| Crystal | Space group | Theory | ΔEf [eV atom⁻¹] |
|---|---|---|---|
| Ba3SrN2F2 | Cm | DFT-r2SCAN | -2.0 |
| MgZr3Fe8 | R3m, No. 160 | DFT-r2SCAN | -0.1 |
| double perovskite Bi2NiMnO6 | P2_1/c, No. 14 | DFT-r2SCAN | -1.5 |
| Cd2Si2AsP3 | C2, No. 5 | DFT-r2SCAN | -0.3 |
| MgCoAs2O7 | P21/c | r²SCAN+U | -1.8 |
| Mn5Ga | Cmmm, No. 65 | DFT-r2SCAN | -0.1 |
| V3Zn | Cmmm, No. 65 | DFT-PBEsol | 0.0 |
| CdZnMnTe3 | Imm2, No. 44 | DFT-HSE06 | -0.6 |
| Ta2MoOs | F-43m, No. 216 | DFT-r2SCAN | -0.1 |
| Ca4N2ClF | R-3m, No. 166 | DFT-r2SCAN | -2.0 |
| Ti5Tc4Cu | P4/mmm, No. 123 | DFT-r2SCAN | -0.5 |
| Ni2ScSbO6 | R3, No. 146 | DFT-r2SCAN | -2.0 |
| RbNa2AuO2 | Pnnm | DFT-r2SCAN | -1.2 |
| Fe3Ir13 | Im-3m | DFT-r2SCAN | -0.1 |
| InAlO3 | P63/mmc | DFT-HSE06 | -2.4 |
| Mn5Co3 | Cmmm, No. 65 | DFT-r2SCAN | -0.2 |